HSE06 hybrid DFT predicts that Ca3La3Al2GaSi3 (C2) has a calculated E_g of 0.00 eV.